Computed values

Task: estimate the HSE06-D3(BJ)//r2SCAN+rVV10 with a ωB97M-V cluster correction result for the reaction AlCl3(g) → AlCl2* + Cl* (dissociative adsorption) at the two atoms of one dimer (bare Si and bare Si) on otherwise saturated Cl/Si(001)-(2×1) surface (2.36 nm² cell) (remark: r2SCAN+rVV10 missed its lab check on barriers).
Answer: activation barrier (from the adsorbed state) 0.10 eV, transition-state energy (relative to the separated reactants) -1.93 eV and reverse barrier 0.10 eV

Task: estimate the rev-vdW-DF2 on r2SCAN+rVV10 geometries result for one Re atom on free-standing monolayer 1H-MoS2 with a vacancy of one Mo and all its six S neighbours (remark: the same calculation in r2SCAN+rVV10 missed its lab check; includes a lasting relaxation of the sheet; the empty opening is metastable; a second code binds it more weakly).
Answer: energy relative to the free atom (at the transition state for passing through) -7.83 eV

Task: estimate the TASK on r2SCAN+rVV10 geometries result for the Pt(001)/P4mm-PbTiO3(001)/Pt(001) junction in short circuit (9 cation planes thick, ending in PbO, fcc Pt strained to fit the film, abrupt single-domain model) (remark: not checked against measurements; the film is so thin that its interfaces distort its middle).
Answer: out-of-plane electric field in the film (negative if it opposes the polarization) -2.1 MV/cm

Q: What does transition-state theory on ωB97M(2)//PBE0-D3(BJ) give for the gas-phase reaction SnCl3(NHEt) → SnHCl3 + HN=CHMe (remark: not checked against measurements)?
A: The log10 of the high-pressure rate constant in s⁻¹ (200 °C) is -12.6, the log10 of the high-pressure rate constant in s⁻¹ (300 °C) is -8.1 and the log10 of the high-pressure rate constant in s⁻¹ (400 °C) is -4.9.

Task: estimate the B2GP-PLYP-D3(BJ)//ωB97X-D3(BJ) result for dissociative electron attachment to gas-phase SiHFBr2 yielding SiFBr2⁻ + H (remark: not checked against measurements).
Answer: thermochemical threshold energy at 0 K 0.89 eV

Task: estimate the r2SCAN+rVV10 result for a gain peak (mostly the symmetric C-H stretch of CH3 bonded to N) in the infrared difference spectrum (after less before, reacting groups only, field normal to the surface, 20 cm-1 line width) of the step Hf(NMe2)4 → Hf(NMe2)3* + NMe2* on clean (0001) surface of ruthenium (1.0 nm² cell) (remark: not checked against measurements; the product may have lower forms).
Answer: infrared intensity gained (per cell, as that of one line of the same height) 26 km/mol

Q: What does DFT-r2SCAN give for an O atom (neighbours Ga at 1.85 Å (which has 4 O), Zn at 1.89 Å (3 O), In at 2.27 Å (4 O); 3.57 Å from the defect) at an O vacancy holding one H (charge 0; as H on metal; the missing O was bonded to 2 In and 1 Ga; nearest metals Ga at 1.7 Å, In at 2.7 Å, Zn at 3.3 Å, Ga at 3.3 Å and In at 3.4 Å) in low-density amorphous InGaZnO4 (4.75 g/cm³) (remark: not checked against measurements; a learned potential made the glass)?
A: The isotropic ¹⁷O hyperfine coupling is -69.9 MHz, the principal ¹⁷O hyperfine value (smallest in size) is -58.7 MHz, the principal ¹⁷O hyperfine value (middle in size) is -59.1 MHz and the principal ¹⁷O hyperfine value (largest in size) is -92.0 MHz.

Task: estimate the harmonic transition-state theory on optB88-vdW//rev-vdW-DF2 result for oxygen atom transfer from the adsorbed CH(O)CHCHCHCH ring to the Ir(211) surface to leave adsorbed Cp (remark: the same calculation in rev-vdW-DF2 missed its lab check on barriers).
Answer: log10 of the forward rate constant in s⁻¹ (200 °C) 0.9, log10 of the forward rate constant in s⁻¹ (300 °C) 3.0, log10 of the forward rate constant in s⁻¹ (400 °C) 4.5 and log10 of the backward rate constant in s⁻¹ (300 °C, per site at unit coverages) -5.5

Task: estimate the optB88-vdW//rev-vdW-DF2 result for the reaction Ti(CH3)(Cp)* → Ti(Cp)* + CH3* on Al-terminated Al3Ti(110) (remark: the same calculation in rev-vdW-DF2 missed its lab check).
Answer: activation barrier from the adsorbed reactant 0.27 eV

Task: estimate the HSE06 (partly with r2SCAN force constants) + T-matrix and Boltzmann transport result for a nickel interstitial defect (Ni_i) in AlN (aluminium nitride) (charge +2, 2 unpaired electrons, no free-carrier scattering, averaged over directions) (remark: the same calculation in r2SCAN missed its lab check on dopants that give free carriers; the defect's scattering is probably a little low; leaves out scattering by the defect's spin or reorientation).
Answer: lattice thermal conductivity at 300 K (1e17 defects/cm³) 339 W/(m K), lattice thermal conductivity at 300 K (1e18 defects/cm³) 333 W/(m K), lattice thermal conductivity at 300 K (1e19 defects/cm³) 287 W/(m K), lattice thermal conductivity at 300 K (1e20 defects/cm³) 154 W/(m K) and lattice thermal conductivity at 300 K (1e21 defects/cm³) 52.0 W/(m K)

Task: estimate the BEEF-vdW on rev-vdW-DF2 geometries result for an ordered monolayer of the carboxylic acid C7H6O2 (R-COOH → RCOO* + H*, R = phenyl, H* on a surface anion) on clean (-111) surface of monoclinic ZrO2 (4.51 molecules per nm², 2 per cell) (remark: this kind of calculation missed its lab check; such changes were mostly too negative).
Answer: change in work function on coating (the step in the vacuum level, with no band bending) -1.73 eV

Q: What does r2SCAN-D4//ωB97X-D3(BJ) give for the gas-phase dissociative ionization e⁻ + AlH2(OiPr) → AlH(OiPr) + H⁺ + 2 e⁻ (remark: not checked against measurements)?
A: The thermochemical threshold energy at 0 K is 17.01 eV.

Task: estimate the HSE06 on HSE06+D3(BJ) geometries result for an O atom (bonded to 2 Al at 1.68 to 1.72 Å with an angle of 119°; 3.1 Å from the defect's centre; 2.1 Å into the amorphous Al2O3 from the interface) at an O dangling bond (backed by two Al) with added H (charge 0; 1.7 Å into the amorphous Al2O3 from the interface) in a stack of non-crystalline Al2O3 on top of a single MoS2 monolayer (remark: one small model of the interface; includes a wider rearrangement of the stack).
Answer: intrinsic-atomic-orbital (IAO) charge of O (ground state) -0.96 e

Q: What does r2SCAN+rVV10 give for the reaction O-H* + HfCp(NMe2)3 → O-Hf(C5H5)(NMe2)2* + HNMe2 (HfCp(NMe2)3 = (cyclopentadienyl)tris(dimethylamido)hafnium) at a full inhibitor layer of hexanethiol (bound by HexSH + OH* → C6H13S* + H2O; 4.2 per nm²) on amorphous HfO2 film surface with an areal OH density of 6.7/nm² (1.19 nm² cell) (remark: not checked against measurements; from a constrained structure, not a true saddle; one patch of a glass that a learned potential made)?
A: The transition-state energy (relative to the separated reactants) is 4.43 eV, the activation barrier (from the adsorbed state) is 5.12 eV and the shift of the transition-state energy by the inhibitor (inhibited less uninhibited surface, each at its best site) is 6.16 eV.

Task: estimate the DFT-HSE06 result for w-AlN:Sc with Sc at 8.33% of cation sites (stress-free, one quasi-random Al44Sc4N48 cell).
Answer: static permittivity perpendicular to c (at fixed strain) 8.11 and static permittivity along c (at fixed strain) 9.95

Task: estimate the HISS result for a manganese interstitial defect (Mn_i) in Ge (germanium) (net spin 5 μB at charge +2 and 4 μB at charge +1) (remark: such values missed their lab check).
Answer: emission width at 0 K (electron capture at charge +2) 0.08 eV and emission width at 0 K (hole capture at charge +1) 0.09 eV

Task: estimate the r2SCAN+rVV10 result for the reaction O-[C4H12NSi]* + HfCp2Me2 → O-Hf(C5H5)2Me* + [C4H12NSi]Me (HfCp2Me2 = bis(cyclopentadienyl)dimethylhafnium) at a full inhibitor layer of bis(dimethylamino)dimethylsilane (bound by SiMe2(NMe2)2 + H* → SiC4H12N* + C2H7N; 2.1 per nm²), less one molecule per cell, on amorphous SiO2 film surface with an areal OH density of 4.1/nm² (1.45 nm² cell) (remark: not checked against measurements; a higher saddle may lie on the way; from a constrained structure, not a true saddle; one patch of a glass that a learned potential made; the reference layer relaxed to a lower form; the slab has a lower form).
Answer: transition-state energy (relative to the separated reactants) 2.17 eV and activation barrier (from the adsorbed state) 2.99 eV

Q: What does DFT-PBEsol give for trigonal strontium digermanide (r2SCAN structure)?
A: The product ρλ of resistivity and mean free path (constant mean free path, along a) is 53.3 ×10⁻¹⁶ Ω m², the product ρλ of resistivity and mean free path (constant mean free path, along c) is 138 ×10⁻¹⁶ Ω m² and the product ρλ of resistivity and mean free path (constant mean free path, from the conductivity's mean over directions) is 67.0 ×10⁻¹⁶ Ω m².

Q: What does DFT-r2SCAN give for an O atom (bonded to 3 Ga; 3.47 Å from the defect) at interstitial H (charge -1; as a hydroxyl; nearest metals Ga at 2.7 Å, In at 2.7 Å, In at 2.8 Å, In at 2.9 Å and In at 3.1 Å) in a-InGaZnO (In:Ga:Zn = 2:2:1) (remark: such values missed their lab check; a learned potential made the glass; metals trap two of the electrons, and in HSE06 such forms are almost never as stable as charge +1)?
A: The quadrupole coupling C_Q of ¹⁷O is 3.59 MHz and the field-gradient asymmetry η is 0.68.

Task: estimate the HSE06 at r2SCAN's lattice result for the copper-hydrogen pair (Cu_Zn–H_i) in ZnO (zinc(II) oxide) (charge 0, Cs symmetry, local vibrational mode: the 2nd highest of 4, a bend or wag of H across its bond to O).
Answer: harmonic wavenumber 824 cm-1

Q: What does ωB97X-D3(BJ) give for gaseous GeH2MeCl (name: chloro(methyl)germane)?
A: The Ge-H distance (center to ligand) is 1.532 Å, the Ge-C distance is 1.938 Å, the Ge-Cl distance is 2.161 Å, the C-Ge-Cl angle is 107 degrees, the C-Ge-H angle is 113 degrees and the Cl-Ge-H angle is 106 degrees.

Task: estimate the DFT-HSE06 result for interstitial hydrogen in amorphous indium gallium zinc oxide (In:Ga:Zn = 1:1:4) (156-atom sample no. 4) (remark: a learned potential made the glass; the activation energy is too high, to judge by measurements).
Answer: long-range migration barrier from the deepest site (charge +1) 1.16 eV

Task: estimate the DFT (LDA) result for w-GaN:Sc with Sc at 25% of cation sites ((0001) film at +1% biaxial strain, one quasi-random Ga36Sc12N48 cell, uniform polarization reversal through the layered hexagonal structure) (remark: the same calculation in r2SCAN+rVV10 missed its lab check; real films switch at far lower fields).
Answer: intrinsic coercive field from the path's steepest slope (forward) 26.0 MV/cm and intrinsic coercive field from the path's steepest slope (backward) 26.2 MV/cm

Q: What does TASK on r2SCAN geometries give for the 3C polytype of SiC (F-43m) with phosphorus substituting for 3.12% of the carbon at a dopant density of 1.5×10²¹ cm⁻³ (periodic array of neutral dopants, at the undoped r2SCAN lattice, no spin-orbit coupling) (remark: not checked against measurements)?
A: The dopant scattering potential for electrons (rms matrix element times cell volume, between states 1.44 Å⁻¹ apart and 0.00 eV from the band edge) is 70 eV Å³.